| formula | symmetry | case | functional | remark | result |
|---|---|---|---|---|---|
| gaseous MnI(CO)5 | - | name: pentacarbonyliodomanganese | G0W0@ωB97X-D3(BJ)//ωB97X-D3(BJ) | not checked against measurements | binding energy of occupied level 13 (counted from the highest, with levels of like energy grouped) 19.8 eV; binding energy of occupied level 14 (counted from the highest, with levels of like energy grouped) 20.6 eV; binding energy of occupied level 15 (counted from the highest, with levels of like energy grouped) 35.6 eV |
| NbP (niobium phosphide) | #109 | unsupported (112) film with a thickness of 0.66 nm, made, 6 atomic layers, unlike faces with the top one Nb-terminated, with 3.4 F atoms/nm² adsorbed in an ordered layer on the top face, in a competing spin state with moments of up to 0.42 μB that sum to 0.9 μB | r2SCAN | magnetic here, unlike the bulk, perhaps spuriously; functionals differ widely on its moments | relative energy per 13-atom cell (above its spin state with moments of up to 0.4 μB that sum to 0.7 μB) -0.001 eV |
| InP | F-43m | ordered alloy with C on 1 of 8 P sites, neutral In8P7C cell of symmetry F-43m, in shear on (111) along [11-2], other stresses relaxed | r2SCAN | - | strain energy (at 38.5% shear strain) 179.7 meV/atom |
| gas-phase reaction Ru(tmm)(CO)2 + C6H5OH → RuH(OC6H5)(tmm)(CO)2 | - | second reactant: a molecular model of a phenolic hydroxyl; surface modeled: an oxidised carbon mask, or a resist; tmm: trimethylenemethane | PBE0-D3(BJ)//ωB97X-D3(BJ) | not checked against measurements; a species has a lower, rearranged form; a species is a high-lying triplet, not what would really form | reaction enthalpy at 298 K 127.2 kJ/mol |
| reaction 1/2 [ScCl3]2(g) + 5/2 SiH3CH3(g) → ScSi(s) + 3/2 SiCl2(g) + 5/2 H2(g) + 5/2 CH4(g) | - | - | r2SCAN+rVV10//rev-vdW-DF2 | this method missed its lab check, putting depositions too far uphill | electronic reaction energy 3.11 eV; reaction free energy with each gas at 1 bar (200 °C) 1.21 eV; reaction free energy with each gas at 1 bar (300 °C) 0.82 eV; reaction free energy with each gas at 1 bar (400 °C) 0.44 eV |
| SiH<sub>3</sub>CH<sub>3</sub>(ads) → CH<sub>3</sub>(ads) + SiH<sub>3</sub>(ads) on Si-terminated WSi<sub>2</sub>(112) (tetragonal phase) precovered with 14.5×10¹⁴ Si atoms/cm² | - | cell cross-section 1.24 nm^2 | harmonic transition-state theory on r2SCAN+rVV10//rev-vdW-DF2 | the same calculation in rev-vdW-DF2 missed its lab check on clean surfaces' barriers; the surface itself rearranges; the layer rearranges into a lower form than its reference; an adsorbed state may be short-lived; the search may have missed a lower arrangement of the layer | log10 of the forward rate constant in s⁻¹ (200 °C) -7.9; log10 of the forward rate constant in s⁻¹ (300 °C) -4.4; log10 of the forward rate constant in s⁻¹ (400 °C) -2.0 |
| free-standing 6-cation-layer film of hexagonal P-3m1 La<sub>2</sub>O<sub>3</sub> with (0001) faces | - | indexed on a 3.9 × 3.9 × 6.1 Å cell, 2×2 supercell, clean, 1 Al substituting for La per 53 Å² cell in the second cation layer | LDA on r2SCAN+rVV10 geometries | the same calculation in r2SCAN+rVV10 missed its lab check | segregation energy from the film's middle (negative if favorable) -0.232 eV per Al |
| gas-phase dissociation Fe(chd)(CO)3⁺ → Fe(CO)3 + chd⁺ | - | chd: 1,3-cyclohexadiene | ωB97M-V//ωB97X-D3(BJ) | not checked against measurements; the double hybrid and the other functionals disagree | dissociation energy at 0 K 3.20 eV |
| gaseous HBr | - | name: hydrogen bromide | binary-encounter-Bethe (BEB) theory on G0W0 levels//ωB97X-D3(BJ) | not checked against measurements | total electron-impact ionization cross section at 12 eV 0.104 Å²; total electron-impact ionization cross section at 15 eV 0.851 Å²; total electron-impact ionization cross section at 20 eV 2.08 Å²; total electron-impact ionization cross section at 30 eV 3.58 Å²; total electron-impact ionization cross section at 50 eV 4.58 Å²; total electron-impact ionization cross section at 70 eV 4.65 Å² |
| a-In-Ga-O (cation ratio In:Ga = 2:1) | - | random atom, defect-free | HSE06 ΔSCF on r2SCAN geometries | not checked against measurements; a learned potential made the glass | core-level In 3d binding-energy shift (relative to its element's mean in the defect-free film, mean over 16 sites) -0.07 eV; core-level In 3d binding-energy shift (relative to its element's mean in the defect-free film, lowest of 16 sites) -0.42 eV; core-level In 3d binding-energy shift (relative to its element's mean in the defect-free film, highest of 16 sites) 0.59 eV; scatter (1σ) of the core-level In 3d binding-energy shift (over 16 sites) 0.28 eV; core-level In 3d binding-energy shift (relative to its element's mean in the defect-free film, mean over the 7 sites where it's bonded to 5 O) 0.13 eV; core-level In 3d binding-energy shift (relative to its element's mean in the defect-free film, mean over the 9 sites where it's bonded to 6 O) -0.22 eV |
| PtAl2 | Fm-3m | Ca migration by the vacancy mechanism, on Al's site, paired with a vacancy of Al | optB86b-vdW on r2SCAN geometries | not checked against measurements | solute-vacancy binding energy (positive if they attract) 0.75 eV |
| Al(C2H5)2(dmap) adsorbed on Al-terminated NiAl(100) | - | dmap: 1-dimethylamino-2-propoxide | optB88-vdW//rev-vdW-DF2 | the same calculation in rev-vdW-DF2 missed its lab check | adsorption energy (negative if bound) -2.42 eV; formation energy (against Al(s), CH4(g), H2O(g), NH3(g) and H2(g)) 3.04 eV |